First-principles data

crystal & space group & case & method & remark & result \\
\hline
metathesis reaction RhF₆ + AlCl₃ → RhClF₅ + AlCl₂F in the gas phase & - & - & r2SCAN-D4//ωB97X-D3(BJ) & not checked against measurements & enthalpy change of the reaction at 298 K -53.3 kJ mol⁻¹ \\
cubic Y2O3 & Ia-3 & interstitial H next to interstitial H, charge 0, atom: Y with 6 O at 2.23 to 2.36 Å and 1 H at 2.36 Å, 2.4 Å from the defect & HSE06 ΔSCF on r2SCAN geometries & such values missed their lab check, which had only other elements & Y 3d binding energy shift with respect to the corresponding site in the pristine bulk 0.14 eV; Y 3d XPS chemical shift vs. the mean of all yttrium sites in the defect-free crystal 0.11 eV \\
step Si$_2$H$_6$* + I* → SiH$_3$SiH$_2$* + HI* on NbSi$_2$(10-12) with Si termination & - & - & r2SCAN+rVV10//rev-vdW-DF2 & not checked against measurements & reaction energy relative to isolated adsorbed species, without coadsorbate interactions 0.75 eV \\
CuAu-ordered Ga$_{0.5}$Al$_{0.5}$As & - & Zn in an interstitial position, an ordered alloy & r2SCAN with HSE06 band edges & a lower state may be missing; a charge may not be stable & charge-state transition level (2+/1+) referenced to the VBM 1.01 eV; charge-state transition level (2+/1+) under the CBM 0.84 eV; charge-state transition level (1+/0) referenced to the VBM 1.21 eV; charge-state transition level (1+/0) under the CBM 0.64 eV \\
initially bare Cu(111), after adsorbing 1.5 Br per nm² & - & reaction Br(g) → Br(surface), 0.66 nm² cell & rev-vdW-DF2//r2SCAN+rVV10 & r2SCAN+rVV10 missed its lab check & mean ΔE$_{rxn}$ from zero up to this coverage -3.04 eV \\
Sn4 cluster adsorbed on clean MgO(100) & - & unreacted with the surface & HSE06+D3(BJ)//r2SCAN+rVV10 & the same calculation in r2SCAN+rVV10 missed its lab check; the flat form isn't level & energy of the heaped or upright form less the flat-lying form 1.62 eV \\
gaseous InCl2(NH2)⁻ & - & doublet, anion of: amidodichloroindium & ωB97X-D3(BJ) & - & Hirshfeld charge of the indium atom 0.25 e; Hirshfeld net atomic charge on each chlorine -0.45 e; amido ligand charge (Hirshfeld) -0.35 e; Hirshfeld spin population on the In atom 0.71; Hirshfeld spin population on each Cl atom 0.09; Hirshfeld-integrated spin density on the amide (NH2) ligand 0.11 \\
an O vacancy in amorphous In-Ga-Zn oxide (In:Ga:Zn = 2:1:1) & - & 171-atom sample no. 6, Fermi level at the conduction band minimum, against ½O2 & HSE06 (relaxed in HSE06) & a learned potential made the glass; not checked against measurements & combined formation (lowest) and long-range migration energy, E$_f$ + E$_b$, in the +2 charge state 3.03 eV \\
amorphous Ga-Zn oxide (Ga:Zn = 5:1) & - & O atom (bonded to 1 Ga and 2 Zn; to 2 Ga and 2 Zn without the defect; 2.59 Å from the defect) at an O vacancy holding one H (charge -1; as H on metal; the missing O was bonded to 2 Ga and 2 Zn; nearest metals Ga at 1.4 Å, Ga at 1.7 Å, Ga at 2.1 Å, Ga at 3.0 Å and Ga at 3.6 Å) & HSE06 on r2SCAN geometries & such values missed their lab check; a learned potential made the glass; metals trap two of the electrons, and in HSE06 such forms are almost never as stable as charge +1 & C_Q(¹⁷O) 5.24 MHz \\
HfCl4 adsorbed on α-cristobalite SiO2(101) with 4.9 OCH3 per nm² & - & coverage 0.61 per nm², intact & RPA@PBEsol//r2SCAN+rVV10 & not checked against measurements; distant slab atoms move, so it may depend on the cell's size & binding energy to the surface (negative if bound) -0.81 eV \\
gaseous CH2FBr & - & name: bromofluoromethane & ωB97M-V without VV10//ωB97X-D3(BJ) & - & electric dipole moment 1.73 D; mean static electronic polarizability ⟨α⟩ 5.62 Å3 \\
gas-phase reaction HfI2 → HfI + I & - & - & a collision-limit estimate on CCSD(T)//PBE0-D3(BJ) & not checked against measurements; spin-orbit coupling is treated only roughly & common logarithm of an upper bound on the high-pressure-limit rate constant in s⁻¹ at 200 °C -25.2; common logarithm of an upper bound on the high-pressure-limit rate constant in s⁻¹ at 300 °C -17.9; common logarithm of an upper bound on the high-pressure-limit rate constant in s⁻¹ at 400 °C -12.7 \\
4H-silicon carbide & P6$_3$mc & W in an interstitial position, in its lowest form at each charge & HSE & not checked against measurements & charge-state transition level (1+/0) referenced to the VBM 1.90 eV; pressure coefficient of ε(+1/0) − E$_V$ -2 meV/GPa; d(E$_C$ − E$_T$)/dp, +1/0 level 5 meV/GPa \\
ordered Hf$_{0.5}$Zr$_{0.5}$O$_2$ & Pc & complex of an O self-interstitial and an O self-interstitial, polar orthorhombic phase, Hf and Zr in alternate (001) planes, charge -1, spin 1/2, about C1 symmetry, nucleus: O with 1 O at 2.01 Å, 2 Hf at 2.06 to 2.46 Å and 1 Zr at 2.10 Å, part of the defect and with the most spin & r2SCAN on HSE06 geometries & this charge is never the stable one; in a test radical the isotropic part was over 25% off the all-electron value & ¹⁷O isotropic hyperfine coupling constant -88.2 MHz; axial component of the ¹⁷O hyperfine tensor, (A∥ − A$_{iso}$)/2 -85.6 MHz \\
wurtzite AlN doped with 16.7% Lu on the cation sites & - & (0001) film at 0% biaxial strain, one quasi-random Al40Lu8N48 cell, single domain & r2SCAN+rVV10 & this method missed its lab check & piezoelectric strain coefficient d$_{33}$,f of a clamped thin film, normal to the film plane 6.37 pm/V \\
(10-14) twin boundary in corundum Al2O3 & - & - & GGA-PBEsol & from thin grains and few k-points, so it can be tenths of an eV off; the two grains' band edges are offset, which narrows the gap & highest occupied eigenvalue relative to the bulk VBM 0.12 eV; energy of the lowest empty state relative to the bulk conduction-band edge -0.64 eV \\
aluminum & Fm-3m & (11 -1 1)-oriented surface, unreconstructed, vicinal to (100) & LDA on rescaled PBEsol geometries & not checked against measurements & surface energy 1.1 J m⁻² \\
reaction MoSCl$_4$(g) → MoSCl$_3$(g) + Cl(g) & - & - & B2GP-PLYP-D3(BJ)//ωB97X-D3(BJ) & not checked against measurements & bond dissociation energy at 0 K 2.46 eV \\
polar o-HfO$_2$ with 6.25% of the cations replaced by Ti & - & clamped to the polar phase's (001) plane at -2% biaxial strain, in its own lowest orientation, one quasi-random Hf30Ti2O64 cell & HSE06 on r2SCAN+rVV10 geometries & not checked against measurements & calculated E$_{gap}$ (counting any defect levels) 4.7 eV \\
the gas-phase dissociative electron attachment e⁻ + InCl3(OMe2) → InCl2(OMe2) + Cl⁻ & - & - & B2GP-PLYP-D3(BJ)//ωB97X-D3(BJ) & not checked against measurements & thermodynamic threshold (T = 0 K) 0.42 eV \\
amorphous InGaZnO$_4$ quenched at 270 K/ps & - & O atom (bonded to 1 In, 1 Ga and 2 Zn; 3.55 Å from the defect) at an O vacancy holding one H (charge +1; as H on metal; the missing O was bonded to 1 In, 1 Ga and 2 Zn; nearest metals Ga at 1.9 Å, Zn at 2.4 Å, Zn at 2.5 Å, In at 2.8 Å and Ga at 3.3 Å) & LAK on r2SCAN geometries & such values missed their lab check; a learned potential made the glass & C_Q(¹⁷O) -1.63 MHz \\
the reaction Ta(CH3)3Cl2(g) + 2 SiH3N(CH3)2(g) → TaSi2(s) + 2 CH3NCH2(g) + 3/2 H2(g) + 3 CH4(g) + 2 HCl(g) & - & - & ωB97M-V with measured sublimation enthalpies and rev-vdW-DF2's formation energy of the solid & this method missed its lab check & ΔH(298 K) of reaction 0.02 eV \\
δ-ZnCl$_2$ (100) slab & - & top Zn atom (originally bonded to 4 Cl) carrying 2 PMe3, 1.82 nm² cell & r2SCAN+rVV10 & a state may be metastable & q$_{Bader}$(Zn) 0.96 e; total net charge on the ligands (Bader) 0.57 e; outward displacement of the Zn atom 1.43 Å; bond length from the Zn atom to its nearest bonded surface atom 2.34 Å; N$_b$(Zn–surface), remaining 3 \\
an isolated pair of neutral N and V atoms & - & lowest electronic state found, head-on collision, by centre-of-mass energy & scalar-relativistic LDA & not checked against measurements & r$_{min}$(E = 1000 eV) 0.3462 Å; r$_{min}$(E = 3000 eV) 0.2138 Å \\